DFT results

* orthorhombic B6Os2Ta in #63, without spin polarization: r2SCAN crystal density 12.38 g/cc, cohesive energy (E_coh) 7.19 eV atom⁻¹, density of states at the Fermi energy 0.22 per eV per atom
* monoclinic potassium chlorate in #11: r2SCAN crystal density 2.39 g/cc, energy relative to competing phases 105 meV atom⁻¹, cohesive energy (E_coh) 2.94 eV atom⁻¹; vs experimental value: density 2.3467 g/cm³ (273 K)